First-principles data

Calculations on LaOsSbO6 in P312 with DFT-PBEsol yield an E_f of -1.92 eV/atom. With DFT-r2SCAN, we obtain for Y5NiSe4 in I4/m an E_f of -1.73 eV/atom. With SevenNet-0 (machine-learned potential), we obtain for NiCuCl6 in R-3 an E_f of -0.33 eV/atom. With BEEF-vdW, we obtain for PdAgCuO4 in Imma an E_f of -0.37 eV/atom.